First-principles data

- Zr2NbCo2 (Immm, orthorhombic), biaxial ε_∥ = +1.2%, (001) plane: HSE06 volume 16.8 Å³/atom